Simulation summary

| Crystal | Symmetry | Method | Result |
|---|---|---|---|
| LiBaYS3 | Cmcm, #63 | r2SCAN | E_form -2.3 eV atom⁻¹ |
| NaMgSiTeSe2 | C2/m, #12 | HSE06 | calculated band-gap energy 3.1 eV |